CrNbO4 (space group I-4m2), +1% biaxial strain in the (110) plane by r2SCAN+rVV10 -> net spin moment 0.50 μB per atom
Co2PtPd (space group P4mm), -1.2% (110) biaxial strain by PBE -> net spin moment 1.11 μB per atom
BaMn2Sb2 (space group I4/mmm), uniaxially strained by -2.4% along [110] by PBEsol (remark: not the ground state) -> net spin moment 1.41 μB per atom
Ba2FeHg2F10 (space group C2/m) by PBE+U -> net spin moment 0.27 μB per atom